Computed values

When Pd8Sb2S (C2/m) is calculated with DFT (r2SCAN), the CIELAB lightness is 75, the CIELAB red-green coordinate a* is 1, the CIE b* is 3 and the CIE 1976 a,b chroma is 4.